First-principles data

Ge (Fd-3m) with B on 0.781% of the Ge sites (3.4×10²⁰ cm⁻³), periodic array of neutral dopants, at the undoped r2SCAN lattice, no spin-orbit coupling, conduction band edge taken at L by TASK on r2SCAN geometries (remark: not checked against measurements) → carrier group velocity at the Fermi surface divided by that of the pristine host band, corrected for the array's zone folding 0.99, unfolded-band spectral weight at kF 99 %, B character of the band at the Fermi surface 0.7 %, projection of the pristine host band onto the atom the dopant replaces, at the Fermi surface 0.8 %
P21/c monoclinic phase of ZrO₂ with Gd dopants on 12.5% of cation sites and Ta co-dopants on 12.5%, stress-free, one quasi-random Zr24Gd4Ta4O64 cell by DFT-LDA (remark: not checked against measurements) → total energy relative to the ferroelectric orthorhombic phase (Pca21) -19.0 meV per formula unit
tetragonal CoLaSi₃ (I4mm, no. 107), r2SCAN structure by HSE06 + Boltzmann transport with a constant mean free path (remark: not checked against measurements) → relative resistivity change in a transverse magnetic field (orbital effect, averaged over three axes, B times mean free path of 100 T nm) 0.71 %, relative resistivity change in a transverse magnetic field (orbital effect, averaged over three axes, B times mean free path of 1000 T nm) 31 %, orbital LMR at B × MFP = 100 T nm (mean of three axes) 0.30 %, orbital LMR at B × MFP = 1000 T nm (mean of three axes) 10 %
dissociation of an isolated AlHFCl molecule into AlFCl and H⁻ upon capture of a free electron by CCSD(T)//ωB97X-D3(BJ) (remark: not checked against measurements) → thermodynamic threshold energy at 0 K 2.91 eV
additional O atom in a-Ta₄N₅, in one cell, at the highest saddle of the easiest endless path, with nearby atoms Ta 1.96, Ta 2.05, Ta 2.11, N 2.15 Å away, without zero-point energy by PBEsol on rescaled r2SCAN geometries (remark: not checked against measurements; for H in metallic glasses such barriers are mostly above the measured ones; a learned potential made the glass) → activation energy for permeation per atom relative to triplet O₂ gas -1.27 eV
*SiBr₃Cl → *SiBr₂Cl + *Br on TaSi₂(10-12) (Si-terminated) by harmonic transition-state theory on RPBE//rev-vdW-DF2 (remark: the reactant is unbound in this method, so this means little) → log10 of the forward rate constant in s⁻¹ at 200 °C 6.5, log10 of the forward rate constant in s⁻¹ at 300 °C 7.6, log10 of the forward rate constant in s⁻¹ at 400 °C 8.4
oxygen vacancy (V_O) close to the interface between amorphous HfO₂ and amorphous InGa₃Zn₂O₈, 0.7 Å into the amorphous InGa3Zn2O8 from interface 1, at a site bonded to 1 Ga + 1 Hf + 1 Zn by HSE06 hybrid DFT (remark: one site in one model; one charge is only metastable; the glass itself may hold the carrier; a nearby site is lower; a lower state of another sort isn't counted; includes a wider rearrangement of the stack; not converged with the cell's size; a lower structure may be missing; this method missed its lab check; includes rebonding) → vertical CTL (+1 → +2) referenced to the VBM of a-InGa₃Zn₂O₈ 0.94 eV, Franck-Condon relaxation energy in charge state +2 after the vertical transition from +1 2.84 eV, mass-weighted displacement ΔQ between charge states +2 and +1 25.0 amu^½ Å
baddeleyite-type hafnium oxide, Os(Hf) defect, net spin 1 μB at charge -3 and 0 μB at charge -4, in a metastable form at charge -3 by HISS + one-dimensional multiphonon theory with HSE06 coupling (remark: one charge is never the lowest (negative U); the repulsion is overstated; such values missed their lab check badly, and real capture can be far faster) → electron capture cross section by direct multiphonon emission at 300 K for the defect in charge state -3 7.8e-21 cm²